First-principles data

ordered Hf0.5Zr0.5Si0.5Ge0.5O4 (#119) was studied in PBEsol, where its a-axis length equals 6.639 angstrom and its c equals 6.110 angstrom.